Calculated properties

[PET-OMAD-S (machine-learned potential)] ordered Hf₀.₅Zr₂.₅Ti₂Si₃ (Amm2): energy of formation = -0.90 eV/atom
[SevenNet-0+D3(BJ) (machine-learned potential)] KCdSb (P4/nmm), -0.75% uniaxial strain along [110]: lowest optical phonon at the zone centre (negative if imaginary) = 33.72 cm⁻¹
[PBEsol] Hf₄CN₂ (Cmme): volume = 13.3 Å³/atom
[PBE] TiPtSi₂ (Pmn2₁): density of states within about 0.2 eV of the Fermi level = 0.374 states/eV per atom
[SCAN] LiPdSi₂ (Cmcm): density of states within about 0.2 eV of the Fermi level = 0.393 states/eV per atom
[revPBE+D3(BJ)] S (P3₂21) (remark: doubtful: it relaxed to a cell whose proportions differ from the given one's by over 8%): elastic constant C33 = 134.1 GPa, elastic constant C44 = 24.55 GPa, Poisson's ratio (Hill average) = 0.247, longitudinal speed of sound in a polycrystal = 4.091 km/s, transverse speed of sound in a polycrystal = 2.372 km/s, elastic Debye temperature = 281.8 K; vs expt.: S (Fddd): Debye temperature = 174 K (calorimetric, from T-cubed law below 20 K); S (amorphous, glassy): Poisson's ratio = 0.379 (273 K)
[HSE06] WO₂ (I4₁/amd): calculated band gap = 0.00 eV
[PBEsol] SrRuO₃ (P4/mbm): net moment = 0.34 μB/atom; vs expt.: SrRuO3 (perovskite): saturation moment per atom = 0.32 μB (approximate, ground state)
[PBE+D3(BJ)] CsCdF2I (Pmmm), -0.5% biaxial strain in the (001) plane: mean electron mass = 0.35 m_e
[PBEsol] SrCd₂Si₂ (P-3m1): density = 5.015 g/cm³, mean distance to the nearest neighbour = 2.747 Å, lattice constant a = 4.464 Å, lattice constant c = 7.073 Å, mean distance from the Cd site to its 4 nearest neighbours = 2.655 Å
[PBE] ordered Sn₀.₃₇₅Si₀.₁₂₅Ge₀.₅ (P3m1), uniaxially strained by +3% along [0001], zero transverse strain: mean distance to the nearest neighbour = 2.617 Å, shortest distance from Sn to its first shell of neighbours = 2.658 Å, longest distance from Sn to its first shell of neighbours = 2.800 Å
[PBEsol] LaPdCdCu (F-43m): lattice constant a = 6.854 Å, density = 8.691 g/cm³, mean distance to the nearest neighbour = 2.968 Å
[r2SCAN] AlSb, atomically thin sheet (remark: doubtful): work function = 4.42 eV
[PBE] ordered CdSe₀.₄Te₀.₆ (Cm): energy of formation = -0.52 eV/atom
[HSE06@PBE] MgSr₂TeO₆ (P4/mmm), P4/mmm ordered phase, 67% dissimilar pairs: calculated band gap = 2.75 eV
[PBEsol] YMg3Si2 (P6/mmm), at 0.5 GPa: volume = 20.0 Å³/atom